Formula & Case & Theory & Remark & Result \\
\hline
loss of one Cl atom from adsorbed SiBrCl$_2$ to the surface, forming SiBrCl* and Cl*, on Si-terminated MoSi$_2$(112) in the tetragonal phase & - & RPBE//rev-vdW-DF2 & not checked against measurements & reaction energy (each species adsorbed separately) -0.16 eV \\
amorphous indium gallium oxide with an atomic In:Ga ratio of 1:2 & Ga atom (bonded to 5 O; 3.47 Å from the defect) at an O vacancy holding two H (charge 0; as two H on metals; the missing O was bonded to 1 In and 2 Ga; nearest metals Ga at 1.9 Å, In at 2.4 Å, In at 3.1 Å, Ga at 3.3 Å and Ga at 3.4 Å) & LAK on r2SCAN geometries & such values missed their lab check; a learned potential made the glass; includes a lasting rearrangement of the glass; the sign means little, as η is near 1 & quadrupole coupling C_Q of ⁷¹Ga 10.9 MHz \\